First-principles data

B3PW91 gives ordered AlTa0.5Nb0.5O4 in #2 a calculated band gap of 5.17 eV.
r²SCAN predicts that TiP-type AsHf in #194 (+3% isotropic strain within the (0001) plane) has a reflectance at 589 nm of 47.42 %, a refractive index at 589 nm of 2.641, a refractive index at 193 nm of 1.829 and an extinction coefficient at 193 nm of 2.283.
PBEsol gives AlCo2Cu5 in #166 (+1.5% [0001] uniaxial strain) a net magnetic moment of 0.39 μB per atom.
r²SCAN gives Be2Hg2MgTe5 in #160 a hole mass (harmonic mean over directions) of 0.272 m_e.